formula	symmetry	method	largest local d moment surviving at long times in the paramagnet [μ_B]	largest instantaneous d-electron local moment [μ_B]
Ti5Ge3O	P63/mcm, no. 193	PBEsol+DMFT	0.155	1.644